## Sn6Co4Y (I-42m)
r2SCAN meta-GGA results
density of states within about 0.4 eV of the Fermi energy: 0.543 states/eV per atom
GH: 56.06 GPa
VRH-averaged elastic modulus E: 144.1 GPa
c11: 200.8 GPa
c12: 49.42 GPa
c13: 74.06 GPa

## CoTa2 (I4/mcm)
BLYP results
density of states within about 0.4 eV of the Fermi energy: 0.923 states/eV per atom